Computed values

LDA run on trigonal In₄NPAs₂ [P3m1, trigonal], at 1 GPa finished: density of states within about 0.2 eV of the Fermi level = 0.098 states/eV per atom
r²SCAN run on tetragonal Hf₂Ir₂Co₂InGa [P-4m2, tetragonal], under biaxial strain of +2% in the (001) plane, other dimensions fixed finished: density of states within about 0.2 eV of the Fermi level = 0.611 states/eV per atom, mean in-plane stress, positive in tension = 8.180 GPa